Computed values

Calculations on the point defect C_{N} in Si2N2O (disilicon dinitride oxide) in No. 36 (C1-symmetric defect with net charge 0) with DFT (r2SCAN) yield an average distance between the defect C atom and 3 neighboring Si atoms of 1.805 Å and a net spin magnetic moment of 1 Bohr magnetons.
Calculations on C on O's site next to interstitial Li in α-quartz SiO2 in P3221 (charge -1, C1 symmetry) with RPBE at r²SCAN's lattice yield an average distance between the defect C atom and 3 neighboring Si atoms of 1.766 Å.
With DFT (r2SCAN), we obtain for a nearest-neighbor Te_{Si}–C_{Si} pair in diamond cubic silicon (charge state +1, C_3v symmetry) an average C–Si bond length (3 bonds of the defect C, 64-site supercell, single k-point) of 1.926 Å and a net spin magnetic moment of 1 Bohr magnetons.